monoclinic C₂H₆N₆O₂ (space group Cc) / r²SCAN+rVV10 / hole mass 2° off the bc-plane normal 2.8 m_0 / mh* (2° from c) 7.6 m_0
monoclinic TlPdInF₆ (space group C2) / r²SCAN / b-axis hole mass mh,b 27 m_0 / hole effective mass along [001] 34 m_0 / mh* (⊥ bc plane) 50 m_0
tetragonal MgZnSn₂As₄ (space group I4̄) / r²SCAN+rVV10 / hole effective mass mh* in the (001) plane 0.45 m_0 / hole effective mass along [001] 0.45 m_0
weberite-type La₃TaO₇ / r²SCAN / b-axis hole mass mh,b 1.1 m_0 / hole mass along the a-axis 3.8 m_0 / hole effective mass along [001] 5.6 m_0
monoclinic Ga₄SiO₈ (space group C2/m) / r²SCAN / b-axis hole mass mh,b 3.7 m_0 / mh at 9° to the (001) plane normal 4.6 m_0 / hole band mass in a direction inclined at 9° to [100] 27 m_0
tetragonal AgCu₃Cl₄ (space group I4̄2m) / r²SCAN / hole effective mass mh* in the (001) plane 2.0 m_0 / hole effective mass along [001] 2.3 m_0
Rb5KF6 (space group C2/m) / r²SCAN / m*h (2° off [101̄]) 3.6 m_0 / b-axis hole mass mh,b 18 m_0 / m*h (2° off [101]) 18 m_0
monoclinic Ba₂GeTe₂Se₂ (space group P2₁/m) / r²SCAN+rVV10 / b-axis hole mass mh,b 0.27 m_0 / out-of-plane hole effective mass (⊥ ab) 1.2 m_0 / hole mass along the a-axis 1.3 m_0
tetragonal Fr₃Co₂F₇ (space group I4/mmm) / r²SCAN+U / hole effective mass mh* in the (001) plane 10 m_0
beta-SnB₄O₇ / r²SCAN / hole mass along the a-axis 1.6 m_0 / b-axis hole mass mh,b 1.8 m_0 / hole effective mass along [001] 1.9 m_0
orthorhombic LaErS₃ (space group Pnma) / r²SCAN / hole mass along the a-axis 1.1 m_0 / b-axis hole mass mh,b 1.5 m_0 / hole effective mass along [001] 2.7 m_0
monoclinic KGdPdO₃ (space group C2/m) / r²SCAN / b-axis hole mass mh,b 0.84 m_0 / hole effective mass along [001] 40 m_0
monoclinic Sr₄Te₃Se (space group P2/c) / r²SCAN+rVV10 / mh at 9° to the (001) plane normal 0.63 m_0 / b-axis hole mass mh,b 0.75 m_0 / hole band mass in a direction inclined at 9° to [100] 0.79 m_0
rhombohedral SrAg₂Se₂ (space group R3̄m) / r²SCAN / hole effective mass mh* in the (001) plane 0.30 m_0 / hole effective mass along [001] 1.6 m_0
stringhamite (CaCuSiO₄·H₂O) / r²SCAN / m*h (13° off [101̄]) 14 m_0 / m*h (9° off [101]) 29 m_0 / b-axis hole mass mh,b 38 m_0
triclinic C₉H₁₄N₃O₁₀S₃Tb (space group P1̄) / r²SCAN+rVV10 / m*h (20° off [110]) 3.7 m_0 / hole band mass in a direction inclined at 20° to [100] 19 m_0